First-principles data

| crystal | system | theory | remark | result |
|---|---|---|---|---|
| Si-H bond cleavage in SiH2(CH3)-H, a cluster model of H-rich SiC or SiCO, by aqueous OH⁻ | 3 added explicit waters, c(etchant) = 1 mol/L, along the associative path | r2SCAN-D4/SMD//B3LYP-D4 | this method missed its lab check | G_rel of the product complex (25 °C, reference: infinitely separated reactants) -76.0 kJ mol⁻¹ |
| argutite (GeO2) | iron on the germanium site, net magnetization 3 μB (q = +1), 2 μB (q = 0) | r2SCAN | one charge would lose its carrier to a band; this method missed its lab check | (1+/0) donor level above the valence band -0.10 eV; (1+/0) donor level below the conduction band 2.61 eV |